Simulation summary

r²SCAN run on O at the 52.2° Σ75 (3 -4 0)/(2 -11 10) asymmetric GB in bcc W, lowest-lying configuration found, 2.66 solute atoms nm⁻² (remark: not checked against measurements; the solute changed the boundary's structure; a lower structure may exist) finished: segregation energy from its most stable site in bulk W, mean per solute atom (negative if bound) = -3.51 eV